Calculated properties

alpha-tungsten diphosphide by GGA-PBEsol → E_f -0.47 eV/atom
ordered In1.5Al0.5O3 (Cm) by GGA-PBE (remark: doubtful: it includes the strain energy of another functional's geometry) → E_f -1.87 eV/atom
Ag3Co7Rh2 (P3m1) by MACE-MPA-0 (machine-learned potential) → E_f 0.21 eV/atom
MoTaN2 (P63/mmc) by r2SCAN+rVV10 (remark: doubtful: it includes the strain energy of another functional's geometry) → E_f -1.00 eV/atom
GeSeS (I212121) by GGA-PBEsol → E_f -0.28 eV/atom
NiPt3SiGe3 (Pm) by WC (remark: doubtful: it includes the strain energy of another functional's geometry) → E_f -0.52 eV/atom
Mg2SiGeO6 (Cm) by revPBE (remark: doubtful: it includes the strain energy of another functional's geometry) → E_f -2.17 eV/atom
Bi4SSe5 (Pm) by PET-OMat-S+D3(BJ) (machine-learned potential) → E_f -0.40 eV/atom
NbTiN2 (P-3m1) by PET-OMat-S (machine-learned potential) → E_f -1.23 eV/atom
Cu4BiSb3S8 (Pm) by GGA-PBEsol → E_f -0.31 eV/atom
ordered InSe0.5S0.5 (R3m) by DFT-LDA (remark: doubtful: it includes the strain energy of another functional's geometry) → E_f -0.53 eV/atom
B2NP (P3m1) by PET-OMat-S (machine-learned potential) → E_f -0.28 eV/atom